tetragonal ordered Ta2W0.5Mo2.5 (P4/mmm, tetragonal) | r2SCAN | ΔEf -0.18 eV/atom
trigonal MoCrCN (P-3m1, trigonal) | PBEsol | ΔEf -0.37 eV/atom
monoclinic Sc5AsSe5 (C2/m, monoclinic) | PBEsol | ΔEf -1.71 eV/atom
orthorhombic IrTi2WO8 (Cmm2, orthorhombic) | optPBE-vdW | ΔEf -2.44 eV/atom
monoclinic Y6GeTe3Se2 (C2/m, monoclinic) | r²SCAN+SOC (remark: doubtful: it includes the strain energy of another functional's geometry) | ΔEf -1.72 eV/atom
monoclinic Y2Sc2GeBiTe2 (P2/m, monoclinic) | PET-MAD-S 1.6 (machine-learned potential) | ΔEf -1.25 eV/atom
Sc3Pd2Al4 (P-6) | TPSS (remark: doubtful: it includes the strain energy of another functional's geometry) | ΔEf -0.72 eV/atom
tetragonal Cu3Ag5 (I4mm, tetragonal) | MACE-MPA-0 (machine-learned potential) | ΔEf 0.07 eV/atom
K2MnH6 (Fm-3m) | r2SCAN | ΔEf -0.24 eV/atom
triclinic ordered InSbSe1.5Te1.5 (P1, triclinic), free-standing 2D crystal, 1L | TM (remark: doubtful: it includes the strain energy of another functional's geometry) | ΔEf -0.25 eV/atom
monoclinic Co2La2Ge2N (C2/m, monoclinic) | PBEsol | ΔEf -0.81 eV/atom
trigonal TaHf4Se10 (P-3m1, trigonal) | HSE06+D3(BJ) (remark: doubtful: it includes the strain energy of another functional's geometry) | ΔEf -1.38 eV/atom
trigonal In2AgNi2 (P-3m1, trigonal) | PET-OMat-S (machine-learned potential) | ΔEf -0.03 eV/atom
trigonal Sn6CuAu2Ni3 (P-31m, trigonal) | r2SCAN | ΔEf -0.16 eV/atom
trigonal Sn2Ir2Zn (P-3m1, trigonal) | LDA (remark: doubtful: it includes the strain energy of another functional's geometry) | ΔEf -0.19 eV/atom
monoclinic Cr2Y2C3 (C2/m, monoclinic) | HSE06 (remark: doubtful: it includes the strain energy of another functional's geometry) | ΔEf -0.08 eV/atom